Calculated properties

| Compound | Space group | Case | Theory | Remark | Result |
|---|---|---|---|---|---|
| baddeleyite-type hafnium oxide | - | W_Hf-V_O complex, charge -1, spin 3/2, on the O site with 3 Hf at a mean 2.08 Å, about C1 symmetry, nucleus: W with 5 O at 2.02 to 2.68 Å, part of the defect and with the most spin | DD-PBE0 on HSE06 geometries | - | net unpaired spin inside the atomic Voronoi polyhedron 2.165 electrons |
| silicon-I | - | C_Si-Te_Si complex, charge +1, spin 1/2, about C3v symmetry, nucleus: Si with 4 Si at 2.34 to 2.41 Å, 3.76 Å from the atom with the most spin, mean of 6 alike | HSE06 | sensitive to the k-mesh | net unpaired spin inside the atomic Voronoi polyhedron 0.009 electrons; site-projected net spin of s character (PAW sphere) 0.001 electrons; p-orbital spin population in the atom's PAW sphere 0.003 electrons |
| θ-alumina | C2/m, monoclinic | Ga_Al-Si_Al complex, charge 0, spin 1/2, on the Al site with 4 O at a mean 1.77 Å and the Al site with 4 O at a mean 1.77 Å, about C1 symmetry, nucleus: Si with 4 O at 1.66 to 1.72 Å, part of the defect and with the most spin | r2SCAN on HSE06 geometries | this charge is never the stable one | net unpaired spin inside the atomic Voronoi polyhedron 0.252 electrons |
| 4H-silicon carbide | - | vanadium atom occupying a silicon lattice site adjacent to the carbon vacancy, 4H polytype, charge +2, spin 1/2, on the hexagonal site of C and the quasi-cubic site of Si, about Cs symmetry, nucleus: Si with 4 C at 1.88 to 1.90 Å, 3.23 Å from the atom with the most spin, mean of 2 alike | DD-PBE0 on HSE06 geometries | - | net unpaired spin inside the atomic Voronoi polyhedron 0.005 electrons |
| hexagonal La2O3 | P-3m1 | Ni on La's site, charge -2, spin 1/2, about C1 symmetry, nucleus: La with 7 O at 2.37 to 2.72 Å and 1 Ni at 3.02 Å, 3.02 Å from the atom with the most spin | PBEsol on HSE06 geometries | - | net unpaired spin inside the atomic Voronoi polyhedron -0.008 electrons |
| HfSiO4 (hafnium silicate) | I4_1/amd, tetragonal | point defect Co_Hf, charge -1, spin 2, about C2v symmetry, nucleus: Hf with 8 O at 2.10 to 2.28 Å, 3.49 Å from the atom with the most spin, mean of 2 alike | r2SCAN on HSE06 geometries | - | net unpaired spin inside the atomic Voronoi polyhedron 0.002 electrons |
| zincblende gallium phosphide | - | point defect Ti_Ga, charge 0, spin 1/2, about D2 symmetry, nucleus: P with 4 Ga at 2.35 to 2.36 Å, 5.97 Å from the atom with the most spin, mean of 4 alike | PBEsol on HSE06 geometries | another electronic state than HSE06's | net unpaired spin inside the atomic Voronoi polyhedron 0.003 electrons |
| m-zirconia | - | Nb_Zr-Sr_Zr complex, charge 0, spin 1/2, about C1 symmetry, nucleus: Nb with 7 O at 1.83 to 2.30 Å, part of the defect, 3.92 Å from the atom with the most spin | r2SCAN on HSE06 geometries | this charge is never the stable one | net unpaired spin inside the atomic Voronoi polyhedron 0.000 electrons |
| alpha-quartz SiO2 | P3221 | C on Si's site next to S on O's site, charge -1, spin 1/2, about C1 symmetry, nucleus: Si with 4 O at 1.60 to 1.62 Å, 2.71 Å from the atom with the most spin | DD-PBE0 on HSE06 geometries | a lower, rearranged state exists | net unpaired spin inside the atomic Voronoi polyhedron 0.005 electrons |
| C-type yttrium oxide | - | Al_Y-Zr_Y complex, charge 0, spin 1/2, on the Y site with 6 O at a mean 2.28 Å and the Y site with 6 O at a mean 2.28 Å, about C1 symmetry, nucleus: Y with 6 O at 2.24 to 2.39 Å, 3.84 Å from the atom with the most spin | HSE06 | - | net unpaired spin inside the atomic Voronoi polyhedron 0.114 electrons; site-projected net spin of s character (PAW sphere) 0.004 electrons; p-orbital spin population in the atom's PAW sphere 0.016 electrons; d contribution to the site's PAW-sphere spin magnetisation 0.051 electrons; f component of the site's PAW-sphere spin magnetisation 0.004 electrons |
| HfZrO4 | Pc | La on Hf's site next to W on Hf's site, polar orthorhombic phase, Hf and Zr in alternate (001) planes, charge -2, spin 3/2, about C1 symmetry, nucleus: W with 6 O at 2.07 to 2.19 Å, part of the defect and with the most spin | HSE06 | - | net unpaired spin inside the atomic Voronoi polyhedron 2.195 electrons; site-projected net spin of s character (PAW sphere) 0.125 electrons; p-orbital spin population in the atom's PAW sphere 0.005 electrons; d contribution to the site's PAW-sphere spin magnetisation 2.036 electrons; f component of the site's PAW-sphere spin magnetisation 0.002 electrons |
| zincblende SiGe | - | point defect W_i, an ordered alloy, charge +1, spin 1/2, about C3v symmetry, nucleus: Ge with 4 Si at 2.40 to 2.52 Å and 1 W at 2.79 Å, 2.79 Å from the atom with the most spin, mean of 3 alike | r2SCAN on HSE06 geometries | sensitive to the k-mesh | net unpaired spin inside the atomic Voronoi polyhedron 0.062 electrons |